DFT results

## Ga4Ru2NiLa (space group R-3m, no. 166)
r2SCAN meta-GGA results
V/N: 16.9 Å^3/atom

## Pt6NiSc (space group P4/mmm, no. 123)
r2SCAN meta-GGA results
V/N: 15.1 Å^3/atom